Calculated properties

Formula & Symmetry & System & Theory & Computed energy band gap [eV] \\
\hline
SnGe3HfSiN8 & Pm & - & DFT-LDA & 1.42 \\
trigonal GaAlSb2 & P3m1 & - & HSE06@PBE & 0.76 \\
In2PSb & - & (11-20) film, about 9 Å thick ({110} on the underlying cubic axes), with Bi for the outermost Sb & HSE06 hybrid DFT & 1.47 \\
orthorhombic Hf3SiO8 & Immm & - & LAK & 3.49 \\